Calculated properties

Crystal	Space group	Theory	Result
rhombohedral BiAuS2	R-3m	r2SCAN+rVV10	Bi 6s electron count per atom (filled states) 2.0; mean energy of the filled bismuth 6s states measured from the valence band edge -10.14 eV; Bi 6p electron count per atom (filled states) 2.1; Au 5d electron count per atom (filled states) 9.6; mean energy of the filled gold 5d states measured from the valence band edge -2.83 eV; S 3p electron count per atom (filled states) 4.7
Sr3LaV4O12	I4/m	r2SCAN+U	B0 187 GPa